DFT results

formula, symmetry, case, method, remark, mean electron effective mass [m_e], measured
GeWO₅, I4mm, at 4 GPa, PBE, doubtful, 1.11, -
Bi₂Mg₂Ca, P3̄m1, +3% uniaxial strain along [0001], r2SCAN+D3(BJ), -, 0.07, -
ordered In₀.₅Sc₀.₅N, P3m1, -, PBE, -, 0.21, -
H2TaNbO6, R-3, -, mBJ, -, 0.76, -
PtSn₃S₈, P3̄m1, -, PBE+rVV10L, -, 0.56, -
TiO₂, P3₂21, "+2.4% biaxial strain in the (11-20) plane, other dimensions held", PBEsol, doubtful, 1.07, "unstrained TiO2 (anatase, I41/amd): electron mass = 1 m_e (approximate)"
Sc7InN8, P2/m, -3% biaxial strain in the (001) plane, PBE, doubtful: the gap is so narrow that the bands may be inverted, 0.24, -
CrRhK₆F₁₂, R3̄m, -, LDA, -, 4.61, -
MgKCsSe₂, P4̄m2, -, LDA, -, 0.40, -
Ga₆P₄SbAs, Pm, -, revPBE, -, 0.09, -
rhombohedral TiBaO₃, -, +1.6% uniaxial strain along [0001], PBE, -, 1.71, TiBaO3 (P4mm): electron mass = 6.5 m_e (n-type)
SnCdSi₂O₇, C2, +1.5% biaxial strain in the (001) plane, PBEsol, -, 0.34, -
33R-SiC, -, -, r2SCAN, -, 0.47, "SiC (α, wurtzite, P63mc): electron mass = 0.6 m_e"
ZrSiC2, R3m, -, PBEsol, -, 0.49, -
NbTaY₂O₈, C2, -1% biaxial strain in the (001) plane, PBE, doubtful, 2.12, -
GaIn₃Se₃S, P3m1, -, PBE+D3(BJ), -, 0.09, -
SbBN2, P-3m1, +1.5% uniaxial strain along [0001], LDA, doubtful, 0.90, -
GaCu₂ScO₄, P3̄m1, -, PBEsol, -, 0.46, -
ZrGeO₄, Cmmm, -, PW91, -, 0.38, -
Al₃PAs₂, Cc, -, PBE, doubtful, 0.32, -
Al₂InP₃, P3m1, -, PBE, -, 0.36, -
GaAlAs2, P3m1, "+1.5% biaxial strain in the (0001) plane, other dimensions held", PBE, -, 0.06, -
InCu₂ScO₄, P3̄m1, -, r2SCAN, -, 0.52, -
cubic SbRb3, Fm-3m, -, LDA, doubtful: the gap is so narrow that the bands may be inverted, 0.08, -
ZrHfBa₂O₆, P4/mmm, at 1.5 GPa, GLLB-SC, doubtful: the result may have an error that comes from the set-up or the analysis, 0.58, -
ordered AlP₀.₇₅As₀.₂₅, I4̄2m, -1% biaxial strain in the (001) plane, PBEsol, -, 0.30, -
TiZrN₂O, Cm, at 20 GPa, PBEsol, -, 1.09, -
anti-K2NiF4-type Ca₄As₂O, -, -, PBEsol, -, 0.25, -
Sb₃V₃N₈, Pm, -, LAK, doubtful, 1.75, -
ZrSiO4, F-43m, -, r2SCAN, -, 0.66, -
InYBa₂Se₅, Cmc2₁, "+1% biaxial strain in the (001) plane, other dimensions held", LDA, -, 0.20, -
MgCdSSe, Pmm2, -, PBEsol, -, 0.16, -